Calculated properties

SCAN run on Cd₂Mg₃S₂Te₃ (Cm) finished: average electron effective mass = 0.19 m_e
PBEsol+DMFT run on NbSi₂O₆ (P3̄1m) finished: calculated band gap = 0.5 eV
DFT-PBEsol run on Sn₄ZnMn₃La₂ (P4̄m2) (remark: not the ground state) finished: magnetic moment per atom = 1.0 Bohr magnetons per atom
PET-OMat-S (machine-learned potential) run on Co₆HfGe₆ (P6/mmm) finished: E_form = -0.3 eV atom⁻¹